DFT results

gas-phase reaction PhMe → cyclo[C(CH2)CHCHCHCHCH] + H
functional: r²SCAN+rVV10//PBE0-D3(BJ)
reaction enthalpy at 298 K: 352.1 kJ/mol

gas-phase ligand exchange Ir(acac)(CO)2 + AlCl3 → IrCl(CO)2 + Al(acac)Cl2, acac: acetylacetonate
functional: ωB97M-V//ωB97X-D3(BJ)
remark: not checked against measurements
transition-state enthalpy at 298 K (relative to the separated reactants, singlet path, step 2 of 2): -131.2 kJ/mol

amorphous InGaZnO4 of low density (5.53 g/cm³), O atom (bonded to 3 In; to 4 In without the defect; 2.37 Å from the defect) at an O vacancy holding two H (charge +2; as one H on metal and a hydroxyl; the missing O was bonded to 3 In and 1 Ga; nearest metals Ga at 1.9 Å, In at 2.3 Å, In at 2.4 Å, In at 2.6 Å and In at 3.5 Å)
functional: LAK on r²SCAN geometries
remark: such values missed their lab check; a learned potential made the glass; includes a lasting rearrangement of the glass; the sign means little, as η is near 1
quadrupole coupling C_Q of ¹⁷O: 4.49 MHz

4-layer stack of BN in Ab Bc Ca Ab stacking, stacking listed bottom to top, anions in uppercase, under an out-of-plane electric field D/ε0, positive pointing up, fixed atomic positions
functional: rev-vdW-DF2
remark: not checked against measurements
out-of-plane electronic polarizability per area over ε0 (slope of the potential step against the field): 8.37 Å